DFT results

Zn2V3O8 (space group P63mc) by r²SCAN+U → calculated least direct gap 0.87 eV
(010) Mg4NiIn surface (space group Immm), no spin by r2SCAN meta-GGA → work function 3.6 eV